DFT-PBEsol predicts that a 2D sheet of hafnium disulfide (HfS2) (uniaxial strain εxx = +1%, x ∥ shortest lattice vector) has an E(ε) − E(0) of 0.862 meV/atom and a uniaxial stress (tension positive) of 0.794 N/m. PET-MAD-S 1.6 (machine-learned potential) gives A7 antimony (uniaxial ε_[11-20] = +1.5%, ε⊥ = 0) an E(ε) − E(0) of 1.784 meV/atom and a σ_uniaxial (tensile > 0) of 1.202 GPa. rev-vdW-DF2 predicts that Ge2BiSbTe5 in #160 (under +3% shear between [11-20] and [0001]) has an E(ε) − E(0) of 1.112 meV/atom and a shear stress σs of 0.363 GPa. DFT-PBEsol gives ordered Mg0.5Zn0.5O in #160 (+2.4% biaxial strain parallel to (0001), zero out-of-plane strain) an E(ε) − E(0) of 12.33 meV/atom and a mean in-plane stress (negative in compression) of 6.899 GPa. DFT-PBEsol gives Ru4GeSi3 in R3 (+1.5% uniaxial strain along [0001]) an E(ε) − E(0) of 2.985 meV/atom and a σ_uniaxial (tensile > 0) of 4.878 GPa. SevenNet-l3i5+D3(BJ) (machine-learned potential) predicts that hafnium trisulfide (HfS3) in #11 (+4.5% biaxial strain parallel to (001), zero out-of-plane strain) has an E(ε) − E(0) of 25.39 meV/atom and a mean in-plane stress (negative in compression) of 4.238 GPa. DFT-PBE predicts that HfTaFe4 in P63mc (+1.5% biaxial strain in the (0001) plane, other dimensions held) (remark: doubtful) has an E(ε) − E(0) of 5.783 meV/atom. GFN1-xTB (tight binding) predicts that hexagonal-diamond Ge in P63/mmc (-2.4% biaxial strain in the (10-10) plane) has an E(ε) − E(0) of 11.45 meV/atom and a mean in-plane stress (negative in compression) of -3.048 GPa.